DFT results

RPBE run on regular Hf-O bond near the interface of HfO2/nitrided SiO2 on Si(001), 1.1 Å into the amorphous SiO2 from interface 2, the first interface of SiO2 with HfO2, total charge 0, reaction: Hf-O + HF → Hf-F + H-O (remark: one path at one site in one model; may include a change elsewhere in the stack; not checked against measurements) finished: energy of the initial state relative to the neutral site alone and HF in the gas = 0.12 eV
r²SCAN run on normal Si-O bond in the near-interface region of SiO2 on the polar faces of 4H-SiC (interface model 3), 0.2 Å into the amorphous SiO2 from interface 1, the Si face, (0001), of 4H-SiC against SiO2, total charge 0, reaction: Si-O + HF → Si-F + H-O (remark: one path at one site in one model; not checked against measurements) finished: energy of the initial state relative to the neutral site alone and HF in the gas = -0.19 eV, energy of the transition state relative to the neutral site alone and HF in the gas = 0.56 eV, energy of the final state relative to the neutral site alone and HF in the gas = -1.04 eV
r2SCAN+rVV10 run on O vacancy near the amorphous SiO2/β-Ga2O3(-201) interface, 5.1 Å into the amorphous SiO2 from interface 1, total charge 0, reaction: Si-Si + HF → Si-F + H-Si (remark: one path at one site in one model; an end point may not be fully relaxed; not checked against measurements) finished: energy of the initial state relative to the neutral site alone and HF in the gas = -0.15 eV, energy of the transition state relative to the neutral site alone and HF in the gas = 1.18 eV, energy of the final state relative to the neutral site alone and HF in the gas = -1.78 eV